At the r2SCAN+rVV10 level, a surface W atom (bonded to 10 W, and to 3 C of the adsorbate; 0.1 Å above the adsorbate-free surface's top heavy atom) beside intact adsorbed benzaldehyde on pristine tungsten (110) substrate (adsorbed at a surface density of 0.88 × 10¹⁴ per cm²) shows a minimum bond distance r_min(W–W) of 2.73 Å, a d_max(W–W) of 3.20 Å, a distance from W to the nearest C atom of the adsorbate of 2.20 Å and a length of the longest tungsten–carbon bond to the adsorbed species of 2.58 Å.